compound, space group, method, result, experiment
triclinic Li₇Nb₈O₂₄, P1, r2SCAN shifted to the HSE06 gap, "principal refractive index at 589 nm (55° from b) 2.23; principal refractive index at 589 nm (35° from b) 2.31; refractive index (589 nm, 3° from c) 2.32", -
monoclinic NaHgF₄, C2/m, r2SCAN shifted to the HSE06 gap, refractive index for 589 nm light polarised parallel to the b-axis 1.53; na(589 nm) 2.04; refractive index along c* at a wavelength of 589 nm 2.28, -
1:2 ordered perovskite Ba₃CoTa₂O₉, -, r2SCAN+U shifted to the HSE06 gap, ordinary refractive index at 589 nm 2.15; index of refraction along c at a wavelength of 589 nm 2.14, -
monoclinic Bi₃CmS₆, P2₁/m, r2SCAN+rVV10 shifted to the HSE06 gap, "refractive index at 589 nm for light polarized almost perpendicular to the bc plane 3.59; refractive index for 589 nm light polarised parallel to the b-axis 3.64; refractive index (589 nm, 6° from c) 3.70", -
CaGaAlSe4, P4/nbm, r2SCAN+rVV10 shifted to the HSE06 gap, ordinary refractive index at 589 nm 2.49; index of refraction along c at a wavelength of 589 nm 2.67, -
Rb2PdBr3F, Amm2, r2SCAN+rVV10 shifted to the HSE06 gap, na(589 nm) 1.67; refractive index for 589 nm light polarised parallel to the b-axis 2.03; index of refraction along c at a wavelength of 589 nm 1.89, -
triclinic Li₂CaIrCl₈, P-1, r2SCAN+rVV10 shifted to the HSE06 gap, "refractive index for 589 nm light polarised at an angle of 12° to the a-axis 1.38; principal refractive index at 589 nm (34° from b) 1.82; refractive index (589 nm, 8° from c) 1.98", -
CsTe2O6, R-3m, r2SCAN shifted to the HSE06 gap, ordinary refractive index at 589 nm 2.87; index of refraction along c at a wavelength of 589 nm 2.89, -
triclinic NiSeO₂, P1, r2SCAN+U shifted to the HSE06 gap, "refractive index (589 nm, 42° from c) 2.23; refractive index for 589 nm light polarised at an angle of 12° to the a-axis 2.36; principal refractive index at 589 nm (37° from b) 2.47", -
CrVS3, R-3, r2SCAN shifted to the HSE06 gap, ordinary refractive index at 589 nm 3.79; index of refraction along c at a wavelength of 589 nm 3.44, -
Cd2Sn2SbP3, C2, r2SCAN+rVV10 shifted to the HSE06 gap, "refractive index (589 nm, 44° from c) 4.16; refractive index for 589 nm light polarised at an angle of 17° to the a-axis 4.45; refractive index for 589 nm light polarised parallel to the b-axis 4.47", -
tetragonal NaLiPdF₆, P4₂nm, r2SCAN shifted to the HSE06 gap, ordinary refractive index at 589 nm 1.65; index of refraction along c at a wavelength of 589 nm 1.71, -
tetragonal LiNbO₃, P4mm, r2SCAN shifted to the HSE06 gap, ordinary refractive index at 589 nm 2.07; index of refraction along c at a wavelength of 589 nm 2.08, "LiNbO3 (R3c): refractive index 2.286 (single crystal, in the basal plane, n0), refractive index 2.2082 (single crystal, at 600 nm, along c, 293 K, grown from stoichiometric melt, Li/Nb = 1.000)"
tetragonal LiCuGa₂Se₄, I-42m, r2SCAN shifted to the HSE06 gap, ordinary refractive index at 589 nm 2.76; index of refraction along c at a wavelength of 589 nm 3.03, -
monoclinic Fe₂MoO₄, C2/m, r2SCAN+U shifted to the HSE06 gap, "refractive index for 589 nm light polarised at an angle of 23° to the a-axis 2.68; refractive index for 589 nm light polarised parallel to the b-axis 2.80; refractive index (589 nm, 57° from c) 3.16", -
monoclinic C₄H₁₄Na₂O₉S₄, Pc, r2SCAN+rVV10 shifted to the HSE06 gap, "refractive index (589 nm, 33° from c) 1.62; refractive index for 589 nm light polarised parallel to the b-axis 1.62; refractive index for 589 nm light polarised at an angle of 27° to the a-axis 1.69", -
AgUVO6, P21/c, r2SCAN shifted to the HSE06 gap, "refractive index (589 nm, 35° from c) 2.14; refractive index for 589 nm light polarised parallel to the b-axis 2.15; refractive index for 589 nm light polarised at an angle of 29° to the a-axis 2.29", -
monoclinic Ge₃As₂P, C2/m, r2SCAN+rVV10 shifted to the HSE06 gap, refractive index at 589 nm normal to the bc plane 4.07; refractive index for 589 nm light polarised parallel to the b-axis 4.19; index of refraction along c at a wavelength of 589 nm 4.49, -
Li2PuF8, C2/m, r2SCAN shifted to the HSE06 gap, "refractive index (589 nm, 31° from c) 1.78; refractive index for 589 nm light polarised parallel to the b-axis 1.81; refractive index for 589 nm light polarised at an angle of 14° to the a-axis 1.85", -
tetragonal Bi₄Ti₃O₁₂, -, r2SCAN shifted to the HSE06 gap + SOC, ordinary refractive index at 589 nm 2.76; index of refraction along c at a wavelength of 589 nm 2.63, "Bi4Ti3O12 (phase not stated): refractive index 2.59 (single crystal), refractive index 2.6725 (at 589 nm)"
monoclinic OsBr₆F₂, P2₁/c, r2SCAN+rVV10 shifted to the HSE06 gap, "refractive index (589 nm, 24° from c) 1.97; refractive index for 589 nm light polarised parallel to the b-axis 2.83; refractive index for 589 nm light polarised at an angle of 42° to the a-axis 3.75", -
orthorhombic Ac₂(CN₂)NI, Cmmm, r2SCAN shifted to the HSE06 gap, na(589 nm) 2.27; refractive index for 589 nm light polarised parallel to the b-axis 2.35; index of refraction along c at a wavelength of 589 nm 2.26, -
monoclinic NaAu₂F₇, C2/c, r2SCAN shifted to the HSE06 gap, "refractive index (589 nm, 5° from c) 1.53; refractive index for 589 nm light polarised parallel to the b-axis 1.69; refractive index at 589 nm for light polarized almost perpendicular to the bc plane 1.77", -
trigonal PbPtTiO₆, P-31c, r2SCAN shifted to the HSE06 gap, ordinary refractive index at 589 nm 3.39; index of refraction along c at a wavelength of 589 nm 3.32, -